PbTaSe2 (P-6m2), r2SCAN structure by LAK (remark: the lattice has imaginary phonons at 295 K in one or more functionals) → product of bulk resistivity and electron mean free path for current along a, with constant mean free path 14.7 ×10⁻¹⁶ Ω m², ρ₀λ product along c (constant mean free path approximation) 51.4 ×10⁻¹⁶ Ω m², ρλ product (constant mean free path, from the direction-averaged conductivity) 19.3 ×10⁻¹⁶ Ω m²
rhombohedral Ca$_{2}$N (dicalcium nitride) (R-3m), r2SCAN structure by GGA-PBEsol (remark: without dispersion, so weakly bound layers or chains may lie too far apart) → product of bulk resistivity and electron mean free path for current along a, with constant mean free path 22.5 ×10⁻¹⁶ Ω m², ρ₀λ product along c (constant mean free path approximation) 278 ×10⁻¹⁶ Ω m², ρλ product (constant mean free path, from the direction-averaged conductivity) 32.4 ×10⁻¹⁶ Ω m²
orthorhombic YRhSi (Pnma), r2SCAN structure, axes b < a < c by LAK → product of bulk resistivity and electron mean free path for current along a, with constant mean free path 29.4 ×10⁻¹⁶ Ω m², ρλ along the b axis at constant λ 15.7 ×10⁻¹⁶ Ω m², ρ₀λ product along c (constant mean free path approximation) 27.6 ×10⁻¹⁶ Ω m², ρλ product (constant mean free path, from the direction-averaged conductivity) 22.4 ×10⁻¹⁶ Ω m²
hexagonal Zr$_{3}$Cu$_{4}$Ge$_{2}$ (P-62m), r2SCAN structure by HSE06 → product of bulk resistivity and electron mean free path for current along a, with constant mean free path 33.7 ×10⁻¹⁶ Ω m², ρ₀λ product along c (constant mean free path approximation) 33.4 ×10⁻¹⁶ Ω m², ρλ product (constant mean free path, from the direction-averaged conductivity) 33.6 ×10⁻¹⁶ Ω m²
tetragonal YNiB$_{4}$ (I4/mmm), r2SCAN structure by r²SCAN+SOC → product of bulk resistivity and electron mean free path for current along a, with constant mean free path 23.4 ×10⁻¹⁶ Ω m², ρ₀λ product along c (constant mean free path approximation) 21.5 ×10⁻¹⁶ Ω m², ρλ product (constant mean free path, from the direction-averaged conductivity) 22.7 ×10⁻¹⁶ Ω m²
hexagonal copper(II) selenide, r2SCAN structure by LAK → product of bulk resistivity and electron mean free path for current along a, with constant mean free path 17.7 ×10⁻¹⁶ Ω m², ρ₀λ product along c (constant mean free path approximation) 113 ×10⁻¹⁶ Ω m², ρλ product (constant mean free path, from the direction-averaged conductivity) 24.6 ×10⁻¹⁶ Ω m²
LuNiSn4 (Cmmm), r2SCAN structure, axes a < c < b by r²SCAN → product of bulk resistivity and electron mean free path for current along a, with constant mean free path 13.3 ×10⁻¹⁶ Ω m², ρλ along the b axis at constant λ 52.3 ×10⁻¹⁶ Ω m², ρ₀λ product along c (constant mean free path approximation) 17.2 ×10⁻¹⁶ Ω m², ρλ product (constant mean free path, from the direction-averaged conductivity) 19.7 ×10⁻¹⁶ Ω m²
cubic Nb$_{3}$Al$_{2}$C (P4$_{1}$32), r2SCAN structure by r²SCAN+SOC → resistivity–mean free path product, constant-λ approximation 35.8 ×10⁻¹⁶ Ω m²
Ba (Im-3m), r2SCAN structure by HSE06 (remark: the structure isn't fully relaxed) → resistivity–mean free path product, constant-λ approximation 27.3 ×10⁻¹⁶ Ω m²
B2 PdCu (Pm-3m) by r²SCAN (remark: not checked against measurements) → resistivity–mean free path product, constant-λ approximation 9.81 ×10⁻¹⁶ Ω m²
α′-Ag$_{3}$In (Pm-3m) by LAK (remark: not checked against measurements) → resistivity–mean free path product, constant-λ approximation 9.13 ×10⁻¹⁶ Ω m²
orthorhombic Ru$_{2}$Si (Pnma) by HSE06 (remark: not checked against measurements) → product of bulk resistivity and electron mean free path for current along a, with constant mean free path 18.9 ×10⁻¹⁶ Ω m², ρλ along the b axis at constant λ 8.70 ×10⁻¹⁶ Ω m², ρ₀λ product along c (constant mean free path approximation) 14.9 ×10⁻¹⁶ Ω m², product of bulk resistivity and electron mean free path, averaged over current directions, with constant mean free path 12.8 ×10⁻¹⁶ Ω m²
YPdIn (P-62m), r2SCAN structure by r²SCAN → product of bulk resistivity and electron mean free path for current along a, with constant mean free path 23.0 ×10⁻¹⁶ Ω m², ρ₀λ product along c (constant mean free path approximation) 9.74 ×10⁻¹⁶ Ω m², ρλ product (constant mean free path, from the direction-averaged conductivity) 15.8 ×10⁻¹⁶ Ω m²
Rh7B3 (P63mc), r2SCAN structure by LAK → product of bulk resistivity and electron mean free path for current along a, with constant mean free path 13.9 ×10⁻¹⁶ Ω m², ρ₀λ product along c (constant mean free path approximation) 15.9 ×10⁻¹⁶ Ω m², ρλ product (constant mean free path, from the direction-averaged conductivity) 14.5 ×10⁻¹⁶ Ω m²
cubic Li$_{2}$AgIn (F-43m), r2SCAN structure by GGA-PBEsol → resistivity–mean free path product, constant-λ approximation 9.80 ×10⁻¹⁶ Ω m²
orthorhombic La$_{3}$Ni$_{3}$Zn (Cmcm), r2SCAN structure, axes a < b < c by HSE06 → product of bulk resistivity and electron mean free path for current along a, with constant mean free path 14.5 ×10⁻¹⁶ Ω m², ρλ along the b axis at constant λ 29.3 ×10⁻¹⁶ Ω m², ρ₀λ product along c (constant mean free path approximation) 22.1 ×10⁻¹⁶ Ω m², ρλ product (constant mean free path, from the direction-averaged conductivity) 20.3 ×10⁻¹⁶ Ω m²